Simulation summary

r2SCAN meta-GGA run on amorphous In-Ga oxide (In:Ga = 1:2), O atom (neighbours Ga at 1.86 Å (which has 4 O), Ga at 1.89 Å (5 O), In at 2.10 Å (5 O); 2.72 Å from the defect) at an O vacancy (charge 0; the missing O was bonded to 2 Ga; nearest metals Ga at 1.6 Å, Ga at 1.7 Å, Ga at 2.6 Å, In at 3.3 Å and In at 3.5 Å) (remark: such values missed their lab check; a learned potential made the glass) finished: C_Q(¹⁷O) = 5.45 MHz, quadrupolar asymmetry parameter η_Q = 0.54
r2SCAN meta-GGA run on amorphous oxide of In and Ga in the atomic ratio 1:5, O atom (bonded to 1 In and 2 Ga; 3.82 Å from the defect) at interstitial H (charge -1; as H on metal; nearest metals Ga at 1.6 Å, In at 2.3 Å, Ga at 3.0 Å, In at 3.1 Å and Ga at 3.2 Å) (remark: such values missed their lab check; a learned potential made the glass; usually not the lowest form at this charge) finished: C_Q(¹⁷O) = 3.51 MHz, quadrupolar asymmetry parameter η_Q = 0.47